Within r²SCAN, ScMgZr2O [P4/mmm] is found to have an interband ε2 (0.5 eV) of 54, an interband ε2 (0.75 eV) of 31, an interband ε2 (1 eV) of 28, an interband ε2 (1.25 eV) of 25, an interband ε2 (1.5 eV) of 19 and an interband ε2 (2 eV) of 17.
Li4CrSbO6 [C2] was studied in r2SCAN+U shifted to the HSE06 gap, where its refractive index at 589 nm (perpendicular to the ab plane) equals 1.85, its refractive index at 589 nm (at 5° from b) equals 1.92 and its refractive index at 589 nm (at 5° from a) equals 1.92.
TaVCo2Sn2 [Pm, no. 6] was studied in r²SCAN, where its hole mass (at 4° from a) equals 1.4 m_e, its hole mass (along b) equals 1.6 m_e and its hole mass (at 4° from the normal to the ab plane) equals 1.7 m_e.
Within r²SCAN, BaOs2Si2 [Fddd, no. 70] is found to have a permittivity at 633 nm (ε1) of 8.2 and a permittivity at 633 nm (ε2) of 12.
Within r²SCAN, β-gallium oxyhydroxide [Pmn21, no. 31] is found to have an electrons per atom (filled shells, Ga 4s) of 0.5, a band centre from the valence band top (filled shells, Ga 4s) of -5.57 eV, an electrons per atom (filled shells, Ga 4p) of 0.8, a band centre from the valence band top (filled shells, Ga 4p) of -3.43 eV, an electrons per atom (filled shells, O 2p) of 4.9 and a band centre from the valence band top (filled shells, O 2p) of -2.56 eV.
Within r²SCAN, Ba2Zn3Ga5 [Ibam, no. 72] is found to have a states at the Fermi level per eV per atom of its element (Ba 5d) of 0.46, a states at the Fermi level per eV per atom of its element (Zn 3d) of 0.013, a states at the Fermi level per eV per atom of its element (Ga 4s) of 0.040 and a states at the Fermi level per eV per atom of its element (Ga 4p) of 0.40.
Within r²SCAN, BaYPt2P2 [P-3m1, no. 164] is found to have an electrons per atom (filled shells, Ba 5p) of 6.0, a band centre from the Fermi level (filled shells, Ba 5p) of -13.52 eV, an electrons per atom (filled shells, Y 4d) of 1.9, a band centre from the Fermi level (filled shells, Y 4d) of -3.26 eV, an electrons per atom (filled shells, Pt 5d) of 9.1 and a band centre from the Fermi level (filled shells, Pt 5d) of -3.58 eV.
Pb2WF8 [P-1, no. 2] was studied in r2SCAN+U+rVV10, where its hole density of states mass equals 21 m_e, its effective density of valence states at 300 K equals 2.4e+21 per cm³ and its distance to the next valence band of its spin equals 0.04 eV.
KTiSn2Cl8 [P2/m, no. 10] was studied in r2SCAN+U+rVV10, where its sizes of spin moments (with spin-orbit coupling, Ti) equals 0.83 μB.
Within r2SCAN+U shifted to the HSE06 gap, Ca4Fe3CrO10 [P21/c] is found to have a refractive index at 589 nm (along b) of 2.08, a refractive index at 589 nm (at 14° from a) of 2.09 and a refractive index at 589 nm (at 34° from c) of 2.11.
CaNi2Sn [P63/mmc, no. 194] was studied in r²SCAN, where its plasma frequency equals 5.16 eV, its rms Fermi velocity equals 6.03 ×10⁵ m/s, its resistivity times mean free path equals 11.5 ×10⁻¹⁶ Ω m², its lowest plasma frequency equals 2.98 eV, its highest plasma frequency equals 5.96 eV and its resistivity times mean free path along best axis equals 8.84 ×10⁻¹⁶ Ω m².
Na2PHS4 [Pmn21, no. 31] was studied in r2SCAN+rVV10, where its electron density of states mass equals 1.4 m_e, its effective density of conduction states at 300 K equals 4.2e+19 per cm³, its distance to the next conduction band equals 0.00 eV, its hole mass equals 1.6 m_e, its hole density of states mass equals 3.3 m_e and its effective density of valence states at 300 K equals 1.5e+20 per cm³.
Within r²SCAN, FeNi3P2 [Ibam, no. 72] is found to have an energy of formation of -0.4 eV per atom.
CaPdCuAs2 [I-4m2] was studied in r²SCAN, where its width of hyperbolic range equals 0.18 eV and its mean interband ε2 from 800 to 2500 nm equals 16.
Within r²SCAN, Fe8Sn2B3 [Pmmn, no. 59] is found to have an elastic constant (C11) of 283 GPa, an elastic constant (C12) of 111 GPa, an elastic constant (C13) of 91.2 GPa, an elastic constant (C22) of 293 GPa, an elastic constant (C23) of 100 GPa and an elastic constant (C33) of 211 GPa.
AlVO3 [Pnma, no. 62] was studied in HSE06, where its theoretical band gap equals 3.2 eV.